* CsBF4 (space group Pnma), Ra substituting for Cs, 1 in 4: r2SCAN+rVV10 ΔE_sub 1.3 eV
* monoclinic ordered Hf0.5Zr0.5SSe (space group P2/m), P dopant on a Se site (P_{Se}) (next to 3 Zr), sublattice concentration 1/8: r2SCAN+D3(BJ) (remark: doubtful) ΔE_sub 2.3 eV